{"formula": "ordered Hg0.5Zn0.5S", "sg": "Pm", "case": "neutral vacant sulfur site (Va_S) (site 4 of 6), 24 atoms per supercell", "xc": "LDA", "theoretical widest gap in the density of states around E_F [eV]": 1.131, "theoretical occupied-unoccupied gap [eV]": 1.131}
{"formula": "MoCuAl4", "sg": "P4/mmm", "case": "(101) surface, film thickness 13.5 Å", "xc": "r2SCAN", "remark": "doubtful: the cells may differ in a second way, such as a distortion that only some of them made, so their differences needn't come from the stated change", "density of states within about 0.2 eV of the Fermi energy [states/eV per atom]": 0.505}
{"formula": "V2MoPd", "sg": "P4/mmm", "case": "(110) surface, film thickness 10.8 Å", "xc": "PBEsol", "vacuum work function [eV]": 4.67}
{"formula": "Rb2PoCl6", "sg": "I4/m", "case": "(101) surface, film thickness 17.9 Å", "xc": "LDA (VWN)", "theoretical band-gap energy [eV]": 3.33}